Calculated properties

Task: estimate the HISS result for the (110) surface of CaC4O4 in I41/amd (9.7 Å film).
Answer: ionization potential (IP) 8.54 eV

Q: What does vdW-DF2 give for the (001) surface of Ta2AlO6 in P42/mnm (17.9 Å film)?
A: The ionization potential (IP) is 5.49 eV.

Task: estimate the HSE06 hybrid DFT result for a (11-20) film of PbSnTe2 (about 9 Å thick ({110} on the underlying cubic axes), with Se for the outermost Te).
Answer: ionization potential (IP) 4.79 eV

Q: What does HSE06 hybrid DFT give for the (100) surface of terbium silver telluride (TbAgTe<sub>2</sub>) in P-42<sub>1</sub>m (t<sub>film</sub> = 3.5 Å) (remark: not the ground state)?
A: The ionization potential (IP) is 5.40 eV.

Task: estimate the HSE06+D3(BJ) result for a nanosheet of uranyl fluoride (UO<sub>2</sub>F<sub>2</sub>) in R-3m (1 layer thick).
Answer: ionization potential (IP) 10.36 eV

Task: estimate the optB88-vdW result for the (110) surface of rubidium telluride (Rb<sub>2</sub>Te<sub>5</sub>) in C2/m (t<sub>film</sub> = 13.5 Å).
Answer: ionization potential (IP) 3.71 eV

Q: What does DFT (PBEsol) give for the (010) surface of RbAgH<sub>2</sub>Br<sub>4</sub> in I222 (t<sub>film</sub> = 12.1 Å)?
A: The ionization potential (IP) is 5.93 eV.

Q: What does DFT (PBEsol) give for the (100) surface of HfSnGe2O8 in Imm2 (9.8 Å film)?
A: The ionization potential (IP) is 7.15 eV.